First-principles data

Task: estimate the ωB97X-D3(BJ) result for gaseous SnMe2Br⁺ (singlet, cation of: bromodimethyltin).
Answer: vibrational zero-point energy 2.003 eV

Task: estimate the ωB97X-D3(BJ) result for gaseous Mo(PF3)⁺ (sextet, cation of: (trifluorophosphine)molybdenum).
Answer: vibrational zero-point energy 0.284 eV, smallest harmonic wavenumber 130 cm⁻¹ and highest harmonic vibrational frequency 990 cm⁻¹

Task: estimate the ωB97X-D3(BJ) result for gaseous CuCp(PMe3)⁺ (doublet, cation of: (cyclopentadienyl)(trimethylphosphine)copper).
Answer: vibrational zero-point energy 5.385 eV

Task: estimate the ωB97X-D3(BJ) result for gaseous LaOCl⁻ (doublet, anion of: chlorooxolanthanum).
Answer: vibrational zero-point energy 0.071 eV

Q: What does ωB97X-D3(BJ) give for gaseous ZnEt2(NMe3)⁺ (doublet, cation of: diethyl(trimethylamine)zinc)?
A: The vibrational zero-point energy is 6.860 eV.

Task: estimate the ωB97X-D3(BJ) result for gaseous MoMe5 (name: pentamethylmolybdenum).
Answer: vibrational zero-point energy 4.860 eV

Q: What does ωB97X-D3(BJ) give for gaseous As(NMe2)3 (name: tris(dimethylamino)arsine)?
A: The vibrational zero-point energy is 6.778 eV.

Q: What does ωB97X-D3(BJ) give for gaseous TaOI⁺ (doublet, cation of: iodooxotantalum)?
A: The vibrational zero-point energy is 0.097 eV.